{"formula": "triclinic NiVO3", "sg": "P-1", "xc": "r2SCAN+U", "E_hull [meV per atom]": 12, "theoretical density [g/cm^3]": 5.33}
{"formula": "hexagonal Hf2Fe3Si", "sg": "P63/mmc", "xc": "DFT (r2SCAN)", "density of states at the Fermi energy [per eV per atom]": 0.35}